We ran DFT-r2SCAN on Cd4TaNbN6 [C2] and found that its mean bond length between the Cd site and its 5 nearest neighbours is 2.413 Å.